Calculated properties

| formula | symmetry | experiment | theory | result |
|---|---|---|---|---|
| W2MoNbS8 | P3m1 | - | PBE+D3(BJ) | volumetric mass density 6.386 g cm⁻³; mean distance to the closest neighbouring atom 2.419 Å; a-axis lattice constant 3.187 Å; unit cell dimension c 24.04 Å; mean bond length between the Nb site and its 6 nearest neighbours 2.441 Å |
| ZnGeN2 | P-6m2 | - | PBE+D3(BJ) | volumetric mass density 5.329 g cm⁻³; mean distance to the closest neighbouring atom 1.877 Å; a-axis lattice constant 3.252 Å; unit cell dimension c 5.651 Å; mean bond length between the Ge site and its 3 nearest neighbours 1.877 Å |
| Mn2OSeI2 | Pmm2 | - | rev-vdW-DF2 | volumetric mass density 5.150 g cm⁻³; mean distance to the closest neighbouring atom 2.420 Å; a-axis lattice constant 3.523 Å; unit-cell parameter b 4.884 Å; unit cell dimension c 8.595 Å; mean distance between the Mn site and its first-shell neighbors 2.397 Å |
| CuSbTe2 | R3m | - | GGA-PBE | volumetric mass density 5.614 g cm⁻³; mean distance to the closest neighbouring atom 2.708 Å; a-axis lattice constant 4.417 Å; unit cell dimension c 23.13 Å; mean distance between the Te site and its first-shell neighbors 2.599 Å |
| SnPdS2 | Imma | - | r2SCAN meta-GGA | volumetric mass density 5.484 g cm⁻³; mean distance to the closest neighbouring atom 2.429 Å; a-axis lattice constant 6.346 Å; unit-cell parameter b 11.36 Å; unit cell dimension c 4.858 Å; mean bond length between the Sn site and its 4 nearest neighbours 2.727 Å |
| LiMg2 | P-62m | - | GGA-PBEsol | volumetric mass density 1.443 g cm⁻³; mean distance to the closest neighbouring atom 3.084 Å; a-axis lattice constant 5.434 Å; unit cell dimension c 5.001 Å; shortest interatomic distance involving Mg 3.080 Å |
| In2Ga3YN6 | P3m1 | - | GGA-PBEsol | volumetric mass density 6.144 g cm⁻³; mean distance to the closest neighbouring atom 2.003 Å; a-axis lattice constant 3.394 Å; unit cell dimension c 16.58 Å; mean bond length between the Y site and its 4 nearest neighbours 2.182 Å |
| Ta2W3CN4 | Amm2 | - | GGA-PBEsol | volumetric mass density 15.77 g cm⁻³; mean distance to the closest neighbouring atom 2.190 Å; a-axis lattice constant 2.852 Å; unit-cell parameter b 2.893 Å; unit cell dimension c 25.05 Å; mean bond length between the W site and its 6 nearest neighbours 2.188 Å |
| ordered Ba0.5Sr0.5TiO3 | Fm-3m | - | GGA-PBEsol | volumetric mass density 5.646 g cm⁻³; mean distance to the closest neighbouring atom 2.135 Å; a-axis lattice constant 7.885 Å; mean bond length between the Ti site and its 6 nearest neighbours 1.971 Å |
| ordered HfSnS2.5Se1.5 | Pm | - | r²SCAN+D3(BJ) | volumetric mass density 5.694 g cm⁻³; mean distance to the closest neighbouring atom 2.574 Å; a-axis lattice constant 6.472 Å; unit-cell parameter b 3.685 Å; unit cell dimension c 12.13 Å; lattice angle β of the conventional cell 91.16 deg |
| Sb2AlAs3 | P3m1 | - | GGA-PBE | volumetric mass density 4.223 g cm⁻³; mean distance to the closest neighbouring atom 2.604 Å; a-axis lattice constant 3.991 Å; unit cell dimension c 14.12 Å; mean bond length between the Sb site and its 4 nearest neighbours 3.033 Å |
| ordered AlP0.8As0.2 | Cm | - | r2SCAN meta-GGA | volumetric mass density 2.647 g cm⁻³; mean distance to the closest neighbouring atom 2.376 Å; a-axis lattice constant 12.93 Å; unit-cell parameter b 3.898 Å; unit cell dimension c 9.547 Å; lattice angle β of the conventional cell 119.5 deg |
| CSiO4 | F-43m | - | GGA-PBEsol | volumetric mass density 2.136 g cm⁻³; mean distance to the closest neighbouring atom 1.406 Å; a-axis lattice constant 6.866 Å; mean bond length between the C site and its 4 nearest neighbours 1.366 Å |
| ordered Al2.5Ga0.5N2As | P31m | - | GGA-PBEsol | volumetric mass density 4.057 g cm⁻³; mean distance to the closest neighbouring atom 1.989 Å; a-axis lattice constant 5.926 Å; unit cell dimension c 5.525 Å; mean distance between the Al site and its first-shell neighbors 2.021 Å |
| Ag2ZnSiS4 | I-42m | Ag2ZnSiS4 (monoclinic, Pc): density = 4.366 g/cm³ (calculated from X-ray cell) | r2SCAN meta-GGA | volumetric mass density 4.381 g cm⁻³; mean distance to the closest neighbouring atom 2.269 Å; a-axis lattice constant 5.254 Å; unit cell dimension c 12.01 Å; mean bond length between the Si site and its 4 nearest neighbours 2.141 Å |
| CdCoF4 | Cmmm | - | GGA-PBEsol | volumetric mass density 5.146 g cm⁻³; mean distance to the closest neighbouring atom 2.051 Å; a-axis lattice constant 6.926 Å; unit-cell parameter b 6.947 Å; unit cell dimension c 3.318 Å; mean bond length between the Co site and its 6 nearest neighbours 2.042 Å |